Computed values

[DFT (PBEsol)] Ti2Co7 (Fmmm): enthalpy of formation = -0.20 eV per atom
[HSE06 hybrid DFT] ordered In0.25Al0.75P0.75As0.25 (P3m1) (remark: doubtful: it includes the strain energy of another functional's geometry): enthalpy of formation = -0.58 eV per atom